[r2SCAN+rVV10] K3CeP2S8 (P21/c): magnetisation = 0.032 T